crystal, space group, method, unscreened free-electron (Drude) plasma energy [eV], minimum unscreened plasma energy over polarizations [eV], ħω of the lowest plasmon [eV], −ε′/ε″ (633 nm), solar absorptivity of the opaque material [%], visible light transmittance of a 10 nm film [%]
RhPdZn2, #123, DFT-r2SCAN, 5.57, 5.32, 18.41, 0.23, 41, 27